Computed values

Compound	Symmetry	Case	Method	CBM depth below vacuum [eV]
Na6SbBi	P-6m2	(11-20) surface plane, 10.7 Å thick layer	LDA	3.42
AlInN2	Pna21	(100) surface plane, 11.4 Å thick layer	PBEsol	4.35